DFT results

[transition-state theory on RPBE] a single W adatom on one layer of pseudomorphic Rh on Cu(111) (remark: not checked against measurements; the added element's arrangement is assumed; the prefactor is assumed, and may be tenfold off): rate per path of hopping in the easiest direction (25 °C) = 8.7e+07 s⁻¹, rate per path of hopping in the easiest direction (100 °C) = 1e+09 s⁻¹, rate per path of hopping in the easiest direction (250 °C) = 1.9e+10 s⁻¹, rate per path of hopping in the easiest direction (400 °C) = 1e+11 s⁻¹